{"compound": "ZrTe4", "space_group": "P4/mcc", "method": "PBEsol + spin-orbit coupling", "electron–phonon coupling constant λ": 0.28, "relative contribution of the three lowest phonon branches to λ [%]": 26, "superconducting transition temperature [K]": 0.00, "anisotropic superconducting transition temperature [K]": 0.00, "electronic specific heat coefficient γ including electron-phonon enhancement [mJ/(K² mol of formula units)]": 4.6, "spin-summed Fermi-level DOS [per eV per atom]": 0.31}
{"compound": "L12 hafnium trialuminide", "method": "DFT-r2SCAN", "electron–phonon coupling constant λ": 0.38, "relative contribution of the three lowest phonon branches to λ [%]": 43, "superconducting transition temperature [K]": 0.26, "anisotropic superconducting transition temperature [K]": 0.36, "McMillan Tc [K]": 0.31, "Tc^AD [K]": 0.32}
{"compound": "MoSi2-type Ti2Pd", "method": "DFT-r2SCAN", "electron–phonon coupling constant λ": 0.30, "relative contribution of the three lowest phonon branches to λ [%]": 56, "superconducting transition temperature [K]": 0.00, "anisotropic superconducting transition temperature [K]": 0.00, "electronic specific heat coefficient γ including electron-phonon enhancement [mJ/(K² mol of formula units)]": 5.2, "spin-summed Fermi-level DOS [per eV per atom]": 0.57}
{"compound": "YZn3", "space_group": "Pnma", "method": "DFT-r2SCAN", "electron–phonon coupling constant λ": 0.42, "relative contribution of the three lowest phonon branches to λ [%]": 15, "superconducting transition temperature [K]": 0.33, "anisotropic superconducting transition temperature [K]": 0.34, "McMillan Tc [K]": 0.37, "Tc^AD [K]": 0.38}
{"compound": "LaPdSi", "space_group": "I4_1md, #109", "method": "DFT-r2SCAN", "electron–phonon coupling constant λ": 0.71, "relative contribution of the three lowest phonon branches to λ [%]": 22, "superconducting transition temperature [K]": 4.3, "anisotropic superconducting transition temperature [K]": 4.6, "McMillan Tc [K]": 4.7, "Tc^AD [K]": 4.9}
{"compound": "Mg2ZrN2", "space_group": "P-3m1, #164", "method": "DFT-r2SCAN", "electron–phonon coupling constant λ": 0.34, "relative contribution of the three lowest phonon branches to λ [%]": 17, "superconducting transition temperature [K]": 0.13, "anisotropic superconducting transition temperature [K]": 0.32, "McMillan Tc [K]": 0.15, "Tc^AD [K]": 0.15}
{"compound": "platinum (Pt)", "method": "DFT-r2SCAN", "electron–phonon coupling constant λ": 0.61, "superconducting transition temperature [K]": 1.7, "anisotropic superconducting transition temperature [K]": 2.1, "McMillan Tc [K]": 1.9, "Tc^AD [K]": 1.9, "superconducting energy gap [meV]": 0.26, "observed": "electron–phonon coupling constant 0.6 (empirical, from tunnelling, Tc and specific heat), superconducting temperature 0.0019 K (only powdered Pt superconducts)"}
{"compound": "δ-AuSn", "space_group": "P6_3/mmc, #194", "method": "DFT-r2SCAN", "electron–phonon coupling constant λ": 0.55, "relative contribution of the three lowest phonon branches to λ [%]": 53, "superconducting transition temperature [K]": 0.74, "anisotropic superconducting transition temperature [K]": 0.83, "McMillan Tc [K]": 0.85, "Tc^AD [K]": 0.87, "observed": "superconducting temperature 1.25 K (B8_1)"}
{"compound": "C15 ZrFe2", "method": "DFT-PBEsol", "minority-spin electron-phonon coupling constant λ": 0.53, "electron–phonon transport coupling constant λtr for minority-spin carriers": 0.51}
{"compound": "CaCuIn2", "space_group": "Cmcm, #63", "method": "DFT-r2SCAN", "electron–phonon coupling constant λ": 0.26, "relative contribution of the three lowest phonon branches to λ [%]": 27, "superconducting transition temperature [K]": 0.00, "anisotropic superconducting transition temperature [K]": 0.00, "electronic specific heat coefficient γ including electron-phonon enhancement [mJ/(K² mol of formula units)]": 3.4, "spin-summed Fermi-level DOS [per eV per atom]": 0.29}
{"compound": "HoVB4", "space_group": "Pbam, #55", "method": "DFT-PBEsol", "electron–phonon coupling constant λ": 0.14, "relative contribution of the three lowest phonon branches to λ [%]": 4, "superconducting transition temperature neglecting 4f magnetic moments [K]": 0.00, "anisotropic-gap critical temperature with the 4f electrons treated as non-magnetic [K]": 0.00, "electronic specific heat coefficient γ including electron-phonon enhancement [mJ/(K² mol of formula units)]": 2.6, "spin-summed Fermi-level DOS [per eV per atom]": 0.16}
{"compound": "HfNb15", "space_group": "Pm-3m, #221", "method": "PBEsol + spin-orbit coupling", "electron–phonon coupling constant λ": 1.47, "relative contribution of the three lowest phonon branches to λ [%]": 21, "superconducting transition temperature [K]": 16, "anisotropic superconducting transition temperature [K]": 16, "McMillan Tc [K]": 14, "Tc^AD [K]": 16}